Computed values

## BiSb (bismuth antimonide) (space group P2_1/m, #11), (010) surface plane, 6.7-Å-thick slab
DFT-PBE results
mean distance to the nearest neighbour: 2.885 Å
distance between the film's outermost nuclei: 4.418 Å
shortest distance between two atoms: 2.789 Å

## In2S3 (space group R-3c), (10-11) surface, 5.5 Å film
DFT-PBE results
mean distance to the nearest neighbour: 2.472 Å
distance between the film's outermost nuclei: 5.082 Å
shortest distance between two atoms: 2.400 Å

## (11-20) GaAlNP surface (space group P3m1, #156), 3.5-Å-thick slab
DFT-PBEsol results
mean distance to the nearest neighbour: 1.919 Å
distance between the film's outermost nuclei: 2.774 Å
shortest distance between two atoms: 1.775 Å

## (0001) rhombohedral indium oxide surface, 14.5-Å-thick slab
DFT-PBEsol results
mean distance to the nearest neighbour: 2.090 Å
distance between the film's outermost nuclei: 12.31 Å
shortest distance between two atoms: 1.984 Å

## HfTiO4 (hafnium titanate) (space group P2_1/m, #11), (010) surface plane, 7.3-Å-thick slab
DFT-PBE results
mean distance to the nearest neighbour: 1.882 Å
distance between the film's outermost nuclei: 6.358 Å
shortest distance between two atoms: 1.803 Å

## W2Mo5 intermetallic, (001)-oriented slab, film thickness ~10 Å, {411}-oriented with respect to the parent cubic axes, Ta in place of the outermost Mo
DFT-PBE results
mean distance to the nearest neighbour: 2.663 Å
height between the outermost atoms: 9.482 Å
distance from a replaced site to the nearest atom of the rest of the film: 2.628 Å

## yttrium scandium indium nitride Y2ScInN4 (space group R-3m, #166), (11-20) surface plane, 5.1-Å-thick slab
DFT-PBE results
mean distance to the nearest neighbour: 2.174 Å
distance between the film's outermost nuclei: 3.456 Å
shortest distance between two atoms: 2.083 Å

## (010) Sb2SeTe2 surface (space group Cm, #8), 4.2-Å-thick slab
DFT-PBE results
mean distance to the nearest neighbour: 2.705 Å
distance between the film's outermost nuclei: 4.700 Å
shortest distance between two atoms: 2.579 Å

## (11-20) CuPt-ordered InGaSb2 surface (space group R3m, #160), 11.4-Å-thick slab
DFT-PBE results
mean distance to the nearest neighbour: 2.729 Å
distance between the film's outermost nuclei: 9.915 Å
shortest distance between two atoms: 2.674 Å

## (001) bcc indium surface, 13.3-Å-thick slab
DFT-PBE results
mean distance to the nearest neighbour: 3.285 Å
distance between the film's outermost nuclei: 11.32 Å
shortest distance between two atoms: 3.275 Å

## iron gallium arsenide Fe2GaAs (space group P2_1, #4), (100) surface plane, 9.1-Å-thick slab
DFT (LDA) results
remark: doubtful
mean distance to the nearest neighbour: 2.310 Å
distance between the film's outermost nuclei: 8.761 Å
shortest distance between two atoms: 2.259 Å

## TaTe4 (tantalum tetratelluride) (space group P4/mcc, #124), (110) surface plane, 13.8-Å-thick slab
DFT-PBEsol results
mean distance to the nearest neighbour: 2.829 Å
distance between the film's outermost nuclei: 13.16 Å
shortest distance between two atoms: 2.765 Å